First-principles data

Q: What does rev-vdW-DF2//r²SCAN+rVV10 give for the reaction Hf(OiPr)4 → Hf(OiPr)3* + OiPr* (Hf(OiPr)4 = tetraisopropoxohafnium) at a full inhibitor layer of acetylacetone (enol) (bound by Hacac → C5H7O2* + ½ H2; 2.7 per nm²) on bare (110) face of tungsten (1.48 nm² surface unit cell) (remark: not checked against measurements; an unconfirmed saddle)?
A: The TS energy relative to separated reactants is 2.34 eV, the surface reaction barrier starting from the adsorbed state is 3.09 eV and the shift of the transition-state energy by the inhibitor, inhibited less uninhibited surface, each at its best site is 5.24 eV.

Task: estimate the r²SCAN+rVV10 result for the reaction [C5H7N2]* + Ru(tmm)(CO)3 → [C5H7N2]Ru(tmm)(CO)2* + CO (Ru(tmm)(CO)3 = tricarbonyl(trimethylenemethane)ruthenium) at a full inhibitor layer of 1,3-dimethylimidazol-2-ylidene (bound by IMe → C5H7N2* + ½ H2; 3.8 per nm²), less one molecule per cell, on bare (0001) face of ruthenium (1.57 nm² surface unit cell) (remark: not checked against measurements; the top may be a constrained point on the way into the layer).
Answer: TS energy relative to separated reactants 0.69 eV

Q: What does optB88-vdW//r²SCAN+rVV10 give for the reaction Ru(EtCp)(NC4H4) → C11H12NRu* + H* (by C-H scission; Ru(EtCp)(NC4H4) = (ethylcyclopentadienyl)(pyrrolyl)ruthenium) on bare (111) face of copper (0.88 nm² surface unit cell) (remark: r2SCAN+rVV10 missed its lab check on barriers; crowded by its periodic images)?
A: The TS energy relative to separated reactants is 0.45 eV.

Q: What does PBE0-D3(BJ) on r²SCAN+rVV10 geometries give for the reaction Si-H + H2O → Si-OH + H2 of one molecule with one Si-H bond in Si-rich hydrogenated amorphous silicon nitride (a-SiN:H, 13 at.% H, Si52N56H16 supercell) (at one 1.49 Å bond picked for a low transition state, with the attacked Si bonded to 1 H, 2 N and 1 Si, and the leaving H to 1 Si) (remark: barely checked against measurements; the glass is a bond-switching model; probably about 0.2 eV too low, to judge by coupled cluster on molecules)?
A: The ΔE‡ (relative to the separated gas molecule and glass) is 0.73 eV and the transition-state energy above the molecule's lowest state beside the bond is 0.72 eV.

Task: estimate the r²SCAN+rVV10 result for the reaction O-H* + SiPh(OMe)3 → O-SiPh(OMe)2* + MeOH (SiPh(OMe)3 = trimethoxy(phenyl)silane) on amorphous HfO2 with 6.7 OH per nm² (1.19 nm² cell) (remark: this method missed its lab check on barriers; one patch of a glass that a learned potential made; the saddle covers only part of the step).
Answer: TS energy relative to separated reactants -0.93 eV

Task: estimate the optB88-vdW//r²SCAN+rVV10 result for the reaction [C5H7O2]* + WCl5 → Cl* + [C5H7O2]WCl4 at a full inhibitor layer of acetylacetone (enol) (bound by Hacac + OH* → C5H7O2* + H2O; 3.6 per nm²) on amorphous Al2O3 film surface with an areal OH density of 7.2/nm² (1.11 nm² surface unit cell) (remark: not checked against measurements; from a constrained structure, not a true saddle; one patch of a glass that a learned potential made; the slab has a lower form; the true top may be higher).
Answer: TS energy relative to separated reactants 2.28 eV and surface reaction barrier starting from the adsorbed state 3.19 eV

Q: What does r²SCAN+rVV10 give for the reaction N-H* + Hf(MeCp)2Me2 → N-Hf(MeCp)2Me* + CH4 (Hf(MeCp)2Me2 = dimethylbis(methylcyclopentadienyl)hafnium) at a full inhibitor layer of acetic acid (bound by AcOH + NH2* → C2H3O2* + NH3; 4.3 per nm²), less one molecule per cell, on NH2/NH-terminated amorphous Si3N4 (4.3 NH2/nm², 4.3 NH/nm²) (1.16 nm² surface unit cell) (remark: not checked against measurements; its edge-sharing tetrahedra may be unusually reactive; one patch of a glass that a learned potential made; the slab has a lower form)?
A: The TS energy relative to separated reactants is 0.92 eV, the shift of the transition-state energy by the inhibitor, inhibited less uninhibited surface, each at its best site is 0.81 eV, the energy of the adsorbed products relative to the separated reactants is -0.80 eV and the E(separated products) − E(separated reactants) is -0.59 eV.

Task: estimate the rev-vdW-DF2//r²SCAN+rVV10 result for the reaction [C5H4N]* + HfCl4 → Cl* + [C5H4N]HfCl3* at a full inhibitor layer of pyridine (bound by pyridine → C5H4N* + ½ H2; 4.6 per nm²) on bare (110) face of molybdenum (1.54 nm² surface unit cell) (remark: not checked against measurements).
Answer: TS energy relative to separated reactants 0.49 eV, surface reaction barrier starting from the adsorbed state 0.79 eV and energy of the adsorbed products relative to the separated reactants -0.28 eV

Task: estimate the ωB97M-V//r²SCAN+rVV10 result for the reaction [C2H2N3]* + Mo(CO)6 → [C2H2N3]Mo(CO)5* + CO at a full inhibitor layer of 1,2,4-triazole (bound by triazole + OH* → C2H2N3* + H2O; 3.4 per nm²) on amorphous SiO2 film surface with an areal OH density of 4.1/nm² (1.45 nm² surface unit cell) (remark: not checked against measurements; an unconfirmed saddle; one patch of a glass that a learned potential made; the slab has a lower form).
Answer: TS energy relative to separated reactants 0.74 eV and surface reaction barrier starting from the adsorbed state 1.38 eV

Q: What does r²SCAN on r²SCAN+rVV10 geometries give for the reaction Si-F + H2 → Si-H + HF of one molecule with one Si-F bond in 7 at.% F-doped silica glass (SiOF) modeled as Si36F8O68 (cleavage of one 1.59 Å bond chosen for a low-lying transition state, the Si under attack having one F neighbor at 1.59 Å and three O at 1.60, 1.60 and 1.62 Å, the leaving F bonded to 1 Si) (remark: barely checked against measurements; the glass is a bond-switching model; probably about 0.2 eV too low, to judge by coupled cluster on molecules)?
A: The ΔE‡ (relative to the separated gas molecule and glass) is 2.56 eV and the transition-state energy above the molecule's lowest state beside the bond is 2.60 eV.

Q: What does rev-vdW-DF2//r²SCAN+rVV10 give for the reaction O-H* + HfCl4 → O-HfCl3* + HCl at a full inhibitor layer of aniline (bound by aniline + OH* → C6H6N* + H2O; 2.3 per nm²), less one molecule per cell, on hydroxylated m-ZrO2(-111), bridging OH coverage 4.5 nm⁻² (1.33 nm² surface unit cell) (remark: not checked against measurements; from a constrained structure, not a true saddle; the true top may be higher)?
A: The TS energy relative to separated reactants is -1.62 eV, the surface reaction barrier starting from the adsorbed state is 0.82 eV and the shift of the transition-state energy by the inhibitor, inhibited less uninhibited surface, each at its best site is 0.34 eV.

Q: What does r²SCAN on r²SCAN+rVV10 geometries give for the reaction Si-CH3 + HCl → Si-Cl + CH4 of one molecule with one Si-CH3 bond in organosilicate glass (SiCOH) with CH3/Si = 2/3 (Si27C18O45H54 model) (minimum from a search over such bonds) (remark: barely checked against measurements; the glass is a bond-switching model; probably about 0.2 eV too low, to judge by coupled cluster on molecules)?
A: The ΔE‡ (relative to the separated gas molecule and glass) is 1.49 eV.

Q: What does r²SCAN+rVV10 give for the reaction Al-O + H2O → Al-OH + H-O of one molecule with one Al-O bond in amorphous Zr2Al2O7 (at one 1.82 Å bond picked as typical, with the attacked Al bonded to 5 O, and the leaving O to 1 Al and 2 Zr at angles of 108° and 136° to the bond) (remark: barely checked against measurements; a learned potential made the glass; other bonds change too; probably about 0.2 eV too low, to judge by coupled cluster on molecules; the search is unsure in glasses with a metal; the attacked bond doesn't fully break; a higher saddle may lie on the way)?
A: The ΔE‡ (relative to the separated gas molecule and glass) is 1.18 eV.

Q: What does rev-vdW-DF2//r²SCAN+rVV10 give for the reaction [C2H3O2]* + WF6 → F* + [C2H3O2]WF5* at a full inhibitor layer of acetic acid (bound by AcOH → C2H3O2* + ½ H2; 5.6 per nm²) on TiN (100), bare (1.78 nm² surface unit cell) (remark: not checked against measurements; an unconfirmed saddle)?
A: The TS energy relative to separated reactants is 0.11 eV.

Task: estimate the PBE0-D3(BJ) on r²SCAN+rVV10 geometries result for the reaction Si-C + H2 → Si-H + H-C of one molecule with one Si-C bond in H-containing amorphous SiBCN (8 at.% H, simulated as Si28B24N54C8H10) (at one 1.77 Å bond picked for a low transition state and for a low product, with the attacked Si bonded to 2 N and 1 C, and the leaving C to 1 B and 2 Si at angles of 110° and 117° to the bond) (remark: barely checked against measurements; the glass is a bond-switching model; other bonds change too; this glass's gap and easiest reactions may be those of defects; probably about 0.2 eV too low, to judge by coupled cluster on molecules; the attacked bond doesn't fully break).
Answer: ΔE‡ (relative to the separated gas molecule and glass) 0.79 eV and transition-state energy above the molecule's lowest state beside the bond 0.95 eV